First-principles data

Within r²SCAN, monoclinic CsLiFeCrV₂O₉ (P2₁/m) is found to have a maximum atomic magnetic moment μ_max of 3.82 Bohr magnetons, a saturation magnetic polarisation Js of 0.00 T and an energy gain of the FM state over the most stable alternative spin configuration of -34 meV per magnetic atom. Within r²SCAN+U, orthorhombic CaBiFeO₄ (Pbca) is found to have a maximum atomic magnetic moment μ_max of 3.71 Bohr magnetons, a saturation magnetic polarisation Js of 0.00 T and an energy gain of the FM state over the most stable alternative spin configuration of -123 meV per magnetic atom. Within r²SCAN, triclinic Cu₂VO₅ (P-1) is found to have a maximum atomic magnetic moment μ_max of 0.98 Bohr magnetons, a saturation magnetic polarisation Js of 0.00 T, an abs((N_↑ − N_↓)/(N_↑ + N_↓)) at EF of 0.00 % and an energy gain of the FM state over the most stable alternative spin configuration of -24 meV per magnetic atom. tetragonal Co₄Rh₄IrBe₃ (P4/mmm) was studied in r²SCAN, where its maximum atomic magnetic moment μ_max equals 2.22 Bohr magnetons, its saturation magnetic polarisation Js equals 0.00 T, its abs((N_↑ − N_↓)/(N_↑ + N_↓)) at EF equals 0.00 % and its energy gain of the FM state over the most stable alternative spin configuration equals -6.8 meV per magnetic atom. Within r²SCAN, Sc3AlCrN5 (Pm) is found to have a maximum atomic magnetic moment μ_max of 2.37 Bohr magnetons, a saturation magnetic polarisation Js of 0.00 T and an energy gain of the FM state over the most stable alternative spin configuration of -110 meV per magnetic atom. tetragonal VCu (P4/nmm) was studied in r²SCAN, where its maximum atomic magnetic moment μ_max equals 1.34 Bohr magnetons, its saturation magnetic polarisation Js equals 0.00 T, its abs((N_↑ − N_↓)/(N_↑ + N_↓)) at EF equals 0.00 % and its energy gain of the FM state over the most stable alternative spin configuration equals -37 meV per magnetic atom. Mn4Ir2Pd4Si (P4/mmm) was studied in r²SCAN, where its maximum atomic magnetic moment μ_max equals 3.92 Bohr magnetons, its saturation magnetic polarisation Js equals 0.06 T, its abs((N_↑ − N_↓)/(N_↑ + N_↓)) at EF equals 11 % and its energy gain of the FM state over the most stable alternative spin configuration equals -224.7 meV per magnetic atom. Within r²SCAN+rVV10, monoclinic AuCrSnTe₅ (P2/m) is found to have a maximum atomic magnetic moment μ_max of 3.17 Bohr magnetons, a saturation magnetic polarisation Js of 0.00 T, an abs((N_↑ − N_↓)/(N_↑ + N_↓)) at EF of 0.00 % and an energy gain of the FM state over the most stable alternative spin configuration of -44 meV per magnetic atom. Within r²SCAN+U, Y4Cu3WO12 (P21212) (remark: the magnetic order is undecided) is found to have a maximum atomic magnetic moment μ_max of 0.66 Bohr magnetons, a saturation magnetic polarisation Js of 0.05 T and an energy gain of the FM state over the most stable alternative spin configuration of -32 meV per magnetic atom. Within r²SCAN+rVV10, Ce2Co3P2N2 (I4mm) is found to have a maximum atomic magnetic moment μ_max of 0.66 Bohr magnetons, an abs((N_↑ − N_↓)/(N_↑ + N_↓)) at EF of 0.00 % and an energy gain of the FM state over the most stable alternative spin configuration of -34 meV per magnetic atom. Within r²SCAN, Mn3Ir25 (R3) (remark: the magnetic order is undecided) is found to have a maximum atomic magnetic moment μ_max of 3.55 Bohr magnetons, a saturation magnetic polarisation Js of 0.08 T, an abs((N_↑ − N_↓)/(N_↑ + N_↓)) at EF of 1 % and an energy gain of the FM state over the most stable alternative spin configuration of -72 meV per magnetic atom. L21 Ti₂FeGa was studied in r²SCAN, where its maximum atomic magnetic moment μ_max equals 2.29 Bohr magnetons, its saturation magnetic polarisation Js equals 0.16 T, its abs((N_↑ − N_↓)/(N_↑ + N_↓)) at EF equals 9 % and its energy gain of the FM state over the most stable alternative spin configuration equals 58 meV per magnetic atom. monoclinic V₃PdSb₃ (C2/c) was studied in r²SCAN+rVV10, where its maximum atomic magnetic moment μ_max equals 2.06 Bohr magnetons, its saturation magnetic polarisation Js equals 0.09 T and its abs((N_↑ − N_↓)/(N_↑ + N_↓)) at EF equals 29 %. Within r²SCAN+U, rhombohedral Cu₃Co₄O₇ (R3m) is found to have a maximum atomic magnetic moment μ_max of 2.31 Bohr magnetons, a saturation magnetic polarisation Js of 0.00 T and an energy gain of the FM state over the most stable alternative spin configuration of -128 meV per magnetic atom. Within r²SCAN+rVV10, hexagonal Mg₃NiSb (P6₃/m) (remark: the magnetic order is undecided) is found to have a maximum atomic magnetic moment μ_max of 0.75 Bohr magnetons, a saturation magnetic polarisation Js of 0.00 T, an abs((N_↑ − N_↓)/(N_↑ + N_↓)) at EF of 0.00 % and an energy gain of the FM state over the most stable alternative spin configuration of 0.0 meV per magnetic atom. Within r²SCAN, Ce2Co12P7 (P-6) is found to have a maximum atomic magnetic moment μ_max of 1.33 Bohr magnetons, a saturation magnetic polarisation Js of 0.33 T, an abs((N_↑ − N_↓)/(N_↑ + N_↓)) at EF of 51 % and an energy gain of the FM state over the most stable alternative spin configuration of 15 meV per magnetic atom.